DFT results

amorphous InGaZnO4 of low density (5.24 g/cm³), O atom (bonded to 1 In, 1 Ga and 1 Zn; 3.29 Å from the defect) at an O vacancy holding two H (charge 0; as two H on metals; the missing O was bonded to 2 In and 1 Ga; nearest metals Ga at 1.8 Å, In at 2.3 Å, In at 2.4 Å, Ga at 3.2 Å and Ga at 3.4 Å) by DFT-r2SCAN (remark: not checked against measurements; a learned potential made the glass; with the core hole its sign may differ) → O 1s binding energy shift without final-state effects, relative to the O average in the defect-free film -0.56 eV, initial-state O 1s core-level binding energy shift relative to the same atom in the defect-free structure 0.03 eV